{"compound": "e + BOF2 → F + BOF+ + 2e (dissociative ionization, gas phase)", "method": "CCSD(T)//ωB97X-D3(BJ)", "remark": "not checked against measurements", "0 K thermochemical limit for the reaction [eV]": 16.17}
{"compound": "the gas-phase ion-pair formation e⁻ + Et2S2 → CH3CH2SS⁻ + C2H5⁺ + e⁻", "system": "parent molecule: diethyl disulfide", "method": "B2GP-PLYP-D3(BJ)//ωB97X-D3(BJ)", "remark": "not checked against measurements", "0 K thermochemical limit for the reaction [eV]": 8.81}
{"compound": "the gas-phase dissociative ionization e⁻ + GeFI2 → GeFI + I⁺ + 2 e⁻", "method": "CCSD(T)//ωB97X-D3(BJ)", "remark": "not checked against measurements", "0 K thermochemical limit for the reaction [eV]": 11.03}
{"compound": "gas-phase dissociative ionization e⁻ + YCl3(NCMe) → YCl3 + MeCN⁺ + 2 e⁻", "system": "NCMe: acetonitrile", "method": "B2GP-PLYP-D3(BJ)//ωB97X-D3(BJ)", "remark": "not checked against measurements", "0 K thermochemical limit for the reaction [eV]": 13.48}